DFT results

tetragonal Pt2Au4Ga (I4/mmm) by phonons alone in r²SCAN, at 300 K => mean free path of electrons at 300 K in r2SCAN 25.1 nm
orthorhombic Ti3BeB4C (Amm2) by phonons alone in r²SCAN, at 300 K => mean free path of electrons at 300 K in r2SCAN 27.9 nm